Simulation summary

Al3AgTl2Si3O12 in Cc, no. 9 by DFT (r2SCAN) -> net magnetic moment 0.0 μB per atom